{"formula": "an isolated pair of neutral In and Xe atoms", "case": "lowest electronic state found, relative to the separate atoms", "xc": "scalar-relativistic Hartree-Fock", "remark": "not checked against measurements", "two-body interaction energy at 0.8 Å separation [eV]": 771.6, "two-body interaction energy at 0.9 Å separation [eV]": 495.1, "two-body interaction energy at 1 Å separation [eV]": 316.7, "two-body interaction energy at 1.1 Å separation [eV]": 205.6, "two-body interaction energy at 1.2 Å separation [eV]": 136.9, "two-body interaction energy at 1.3 Å separation [eV]": 93.50}
{"formula": "Cl-adsorbed Si(100) (θ = 1.7 Cl/nm², clean starting surface: p(2×2), buckled dimers)", "case": "reaction 1/2 Cl2(g) → Cl(surface), periodic surface cell, 1.18 nm² in area", "xc": "r2SCAN+rVV10", "remark": "this method missed its lab check on metals", "integral reaction energy at this coverage, averaged from zero coverage [eV]": -2.83}
{"formula": "a (111) superlattice of perovskite SrTiO3 and BaTiO3", "case": "2 and 2 cation planes in turn, stress-free, space group Cm, pseudocubic axes a ≤ b ≤ c", "xc": "LDA", "remark": "the same calculation in PBEsol on the r2SCAN+rVV10 structure missed its lab check", "ion-clamped dielectric constant in the a direction": 6.33, "clamped-ion permittivity along the b axis": 6.33, "ε∞ along c": 6.29}
{"formula": "single Pd atom on freestanding 1T-HfS2 monolayer with two S vacancies at nearest sites on opposite faces", "xc": "r2SCAN+rVV10", "remark": "not checked against measurements; leaving the opening costs more", "activation energy for penetration of the sheet from the site where it lands [eV]": 1.38}
{"formula": "bare anatase TiO2(101)", "case": "ordered monolayer of the amine C10H6F17N (R-NH2 → RNH2*, R = 1H,1H,2H,2H-perfluorodecyl), 2.07 molecules per nm², 2 per cell", "xc": "BEEF-vdW on rev-vdW-DF2 geometries", "remark": "this kind of calculation missed its lab check; such changes were mostly too negative", "Φ_coated − Φ_uncoated (step in E_vac at zero band bending) [eV]": -1.20}
{"formula": "gaseous GeH3(NEt2)⁺", "case": "doublet, cation of: (diethylamino)germane", "xc": "ωB97X-D3(BJ)", "distance from central Ge to ligand H [angstrom]": 1.522, "Ge-N internuclear distance [angstrom]": 1.948, "θ_H-Ge-H [degrees]": 115, "min ∠H-Ge-N [degrees]": 102, "widest H–Ge–N angle [degrees]": 104}
{"formula": "amorphous phase of InGaZnO4 (270 K/ps quench)", "case": "O atom (bonded to 3 In; 3.07 Å from the defect) at an O vacancy (charge +2; the missing O was bonded to 1 In, 1 Ga and 2 Zn; nearest metals In at 2.2 Å, Ga at 2.4 Å, Zn at 2.4 Å, Zn at 2.5 Å and In at 3.6 Å)", "xc": "HSE06 on r2SCAN geometries", "remark": "such values missed their lab check; a learned potential made the glass", "¹⁷O QCC (C_Q) [MHz]": 5.07}
{"formula": "amorphous phase of SiO2", "case": "one H2O molecule, at the TS, bottleneck of one cell, d(center–nearest atom) = 2.11 Å in the unperturbed host, guest–host d_min = 1.79 Å for H···O", "xc": "r2SCAN+rVV10", "remark": "a learned potential made the glass", "net molecular charge (Bader) [e]": -0.01, "r_max (longest bond in the molecule) [angstrom]": 0.967, "displacement of the most displaced atom of the amorphous host [angstrom]": 0.32, "E_strain (glass) [eV]": 0.94}
{"formula": "bixbyite indium oxide", "sg": "Ia-3", "case": "Zn interstitial (Zn(i)), charge state +2", "xc": "PBEsol (partly with r2SCAN force constants) + T-matrix", "remark": "not checked against measurements; the defect's scattering is probably a little low; a weak resonance can come from the cell's size", "phonon-scattering resonance frequency f_res [THz]": 1.7}
{"formula": "Al_Hf point defect in Pca21-Hf0.5Zr0.5O2, located at the 90° domain wall (head-to-tail configuration, wall plane (011))", "case": "a twin that exchanges b and c, by the operation (a,c,b), cations ordered in planes that alternate along a, charge -1, defect at (0, 0, 0) of the non-polar parent's cell, one defect per 75 Å² of wall, wall moving with oxygen staying in its cation tetrahedron", "xc": "r2SCAN+rVV10", "remark": "not checked against measurements", "barrier to domain-wall motion in the defect-free reference, same wall area [eV]": 0.067}
{"formula": "free-standing (111) slab of polar orthorhombic (Pca21) ZrO2 with 2 cation layers", "case": "c is the polar axis, no adsorbates, in-plane lattice allowed to relax, areas and surface polarity labels refer to the as-cut slab", "xc": "LDA on r2SCAN+rVV10 geometries", "remark": "not checked against measurements", "total energy of the corresponding bulk phase relative to the bulk m-phase (P21/c) [meV per cation]": 40.1}
{"formula": "bare C54-TiSi2(001) vs. a-SiO2 (4.1 OH/nm²)", "case": "initial uptake of HfCl4 after the inhibitor 3-hexyne (100 Pa; a full layer wherever it stays), at 10 Pa precursor", "xc": "transition-state theory on r2SCAN+rVV10 (no better than guessing on published processes)", "remark": "this method missed its lab check on sticking probabilities; first steps on ideal surfaces, not a film's selectivity; one patch of a glass that a learned potential made; the limits are for a further step that takes 1 s or no time; the slab has a lower form; this approach missed its lab check on selectivity; uptake on TiSi2(001) is rough", "lower bound on log₁₀(r_TiSi2(001)/r_SiO2) at 150 °C": -26.2, "lower bound on log₁₀(r_TiSi2(001)/r_SiO2) at 250 °C": -24.6, "lower bound on log₁₀(r_TiSi2(001)/r_SiO2) at 350 °C": -23.4, "log10(r_TiSi2(001)/r_SiO2) upper bound (150 °C)": -15.4, "log10(r_TiSi2(001)/r_SiO2) upper bound (250 °C)": -13.3, "log10(r_TiSi2(001)/r_SiO2) upper bound (350 °C)": -11.9}
{"formula": "antipolar orthorhombic Pbca HfO2 with a strontium cation fraction of 3.12% and a compensating oxygen-vacancy concentration of 1.56% of O sites", "case": "εxx = εyy = -1% referred to the polar phase's (111) plane, this phase's own lowest-energy orientation, one SQS realization, Hf31SrO63", "xc": "r2SCAN+rVV10", "remark": "not checked against measurements", "smallest pseudocubic lattice constant [angstrom]": 4.989, "median of the three pseudocubic lattice parameters [angstrom]": 5.056, "longest edge of the pseudocubic cell [angstrom]": 5.218}
{"formula": "monoclinic HfO2(001) hydroxylated to 7.6 bridged OH groups/nm²", "case": "surface Hf atom (bonded to 6 O, and to O of the adsorbate; 1.1 Å below the adsorbate-free surface's top heavy atom) beside reacted acetic acid (split into C2H3O2 (on Hf) and H (on O)), adsorption density 0.95 nm⁻²", "xc": "PBEsol ΔSCF on r2SCAN+rVV10 geometries", "remark": "its lab check passed, but had no case like this; its calibration, in a metal, may not carry over; other products may be lower; less sure for a transition metal in a compound", "Hf 4f7/2 BE (vs. E_vac of the adsorbate-free surface, one-point calibration to experiment) [eV]": 21.35}
{"formula": "La-substituted polar orthorhombic HfO2 with La on 6.25% of cation sites and 1.56% of the O sites vacant to compensate it", "case": "(111) film, +1% biaxial strain, one Hf30La2O63 SQS", "xc": "HSE06 on r2SCAN+rVV10 geometries", "remark": "not checked against measurements", "calculated energy band gap (counting any defect levels) [eV]": 5.07}
{"formula": "substitutional W impurity at a lattice site 2.1 Å beneath the (0001) surface of Ru", "xc": "BEEF-vdW on rescaled rev-vdW-DF2 geometries", "remark": "the same calculation in rev-vdW-DF2 missed its lab check on pure metals", "W-for-Ru substitution energy vs. solid tungsten and ruthenium [eV]": -0.62, "segregation energy ΔE_seg referenced to a like site 4.2 Å beneath the surface (negative values favour this site) [eV]": -0.43}
{"formula": "OH-covered Cu2O(100) (5.6 bridging OH per nm²), a model for native Cu oxide", "case": "bis(ethylcyclopentadienyl)ruthenium adsorbed on a full inhibitor layer of acetylacetone (enol) (bound by Hacac + OH* → C5H7O2* + H2O; 2.8 per nm²), 1.43 nm² of surface per supercell", "xc": "r2SCAN+rVV10", "remark": "not checked against measurements", "molecular E_ads, negative for exothermic adsorption [eV]": -0.64}
{"formula": "SiCl4 adsorbed on GaAs(110) carrying a single OH on every top-layer Ga and a single H on every top-layer As", "case": "coverage 0.74 per nm², reacted: split into SiOHCl3 (with OH from the surface, unbound) and Cl (on Ga), 1 Si-Cl bond opened", "xc": "RPBE-D3//r2SCAN+rVV10", "remark": "not checked against measurements; the surface is metastable, as it has a lower form; other products may be lower", "E_ads for reactive adsorption from the gas phase (negative if exothermic) [eV]": -1.72}
{"formula": "heavily Ta-doped ZnO (P6₃mc) at a doping level of 8.8×10²⁰ cm⁻³ (2.08% of Zn replaced)", "case": "regular array of uncharged dopant atoms, r2SCAN-optimized cell of the undoped host, site point group 3m, spin-orbit effects omitted", "xc": "LAK on r2SCAN geometries", "remark": "not checked against measurements", "calculated mean energy of the in-gap impurity band above the valence band maximum [eV]": 1.30, "calculated offset from the valence band maximum to the bottom of the in-gap dopant band [eV]": 0.95, "calculated energy above the VBM of the top of the impurity band in the bandgap [eV]": 1.39, "fractional occupancy f of the in-gap impurity band [%]": 100, "degree of localisation on Ta of the impurity band in the gap [%]": 3, "percentage of the dopant-induced band in the gap residing on the atoms next to tantalum [%]": 2}
{"formula": "amorphous Ta2O5 with 4.7 OH per nm²", "case": "tricarbonyl(trimethylenemethane)ruthenium adsorbed on a full inhibitor layer of trimethoxy(propyl)silane (bound by Si(nPr)(OMe)3 + H* → SiC5H13O2* + CH4O; 1.6 per nm²), less one molecule per cell,, 1.27 nm² cell", "xc": "transition-state theory on optB88-vdW//r2SCAN+rVV10", "remark": "not checked against measurements; one patch of a glass that a learned potential made; the slab has a lower form; with estimated vibrations", "Arrhenius activation energy Ea,des for desorption of the intact molecule, T = 250 °C [eV]": 0.70, "log10(k_des/s⁻¹) for molecular desorption at 150 °C": 9.2, "log10(k_des/s⁻¹) for molecular desorption at 250 °C": 10.8, "log10(k_des/s⁻¹) for molecular desorption at 350 °C": 11.9}
{"formula": "β-Si3N4(0001) with NH2 and NH coverages of 6.0 and 6.0 nm⁻²", "case": "etch step (*N)2(*NH)SiF + H2S(g) → (*N)2SiF(SH)···*NH2 (H2S adding across the Si-N back bond (to *NH)), simulation box with 1.50 nm² in-plane area", "xc": "transition-state theory on HSE06-D3(BJ)//r2SCAN+rVV10 with a ωB97M-V cluster correction", "remark": "r2SCAN+rVV10 missed its lab check on barriers", "log10(r/s⁻¹) for barrier crossing per vacant site from the gas at 1 Torr and 25 °C": -19.4, "log10(r/s⁻¹) for barrier crossing per vacant site from the gas at 1 Torr and 250 °C": -10.4, "log10(r/s⁻¹) for barrier crossing per vacant site from the gas at 1 Torr and 600 °C": -5.6, "log10 of the elementary-step rate constant in s⁻¹ from the adsorbed state at T = 25 °C": -14.2, "log10 of the elementary-step rate constant in s⁻¹ from the adsorbed state at T = 250 °C": -3.5, "log10 of the elementary-step rate constant in s⁻¹ from the adsorbed state at T = 600 °C": 2.1}
{"formula": "gas-phase reaction SiH3Cl → SiH2 + HCl", "xc": "optB88-vdW//ωB97M-V", "remark": "the same calculation in ωB97M-V missed its lab check on main-group barriers; the saddle lies below the separated products", "activation enthalpy ΔH‡ at 298 K, one step [kJ/mol]": 272.6}
{"formula": "the aqueous cleavage of the Si-C bond of Si(OH)F2-CH3 (a cluster model of a low-k organosilicate) by F⁻", "case": "3 further explicit waters, etchant at 1 mol/L, associative path", "xc": "LC-ωPBE-D3(BJ)/SMD//B3LYP-D4", "remark": "this method missed its lab check", "G_rel of the reactant complex (RC) at 25 °C, with the infinitely separated reactants set to zero [kJ/mol]": 25.6, "ΔG of TS1 for Si-F bond formation at 25 °C with respect to the separate reactants [kJ/mol]": 32.4, "ΔG(separated reactants → intermediate adduct) at 25 °C [kJ/mol]": 22.3, "Gibbs energy of the second transition state relative to the separated reactants (Si-O forms, Si-C breaks and H transfer, 25 °C) [kJ/mol]": 159.3, "relative Gibbs energy of the post-reaction complex (25 °C, separated reactants as zero) [kJ/mol]": -79.4}
{"formula": "isolated system of one neutral iron atom and one neutral hafnium atom", "case": "lowest electronic state found, relative to the separated-atom limit", "xc": "scalar-relativistic ωB97M-V", "remark": "not checked against measurements; lacks spin-orbit coupling, which matters here", "two-body interaction energy at 1 Å separation [eV]": 119.1, "two-body interaction energy at 1.1 Å separation [eV]": 69.00, "two-body interaction energy at 1.2 Å separation [eV]": 39.31, "two-body interaction energy at 1.3 Å separation [eV]": 21.62, "two-body interaction energy at 1.4 Å separation [eV]": 11.26, "two-body interaction energy at 1.5 Å separation [eV]": 5.425}